Computed values

## monoclinic HfO₂, indium–scandium complex (In_{Hf}–Sc_{Hf}), charge -1, spin 1/2, about C1 symmetry, nucleus: Hf with 7 O at 2.02 to 2.28 Å, 4.63 Å from the atom with the most spin
DD-PBE0 on HSE06 geometries results
remark: a lower, rearranged state exists
atomic spin population (Voronoi partitioning): 0.002 electrons